Simulation summary

- ordered SbGaS0.5Se2.5 (Cm, No. 8): r²SCAN+D3(BJ) volume 24.3 Å³/atom